First-principles data

formula  space group  case  functional  atomic p spin population ρ_p (PAW sphere) [electrons]
alpha-quartz SiO₂  P3₂21  pair made of the hydrogen interstitial and oxygen-site carbon, charge 0, spin 1/2, about C1 symmetry, nucleus: O with 2 Si at 1.61 Å, 3.3 Å from the atom with the most spin  hybrid DFT (HSE06)  0.004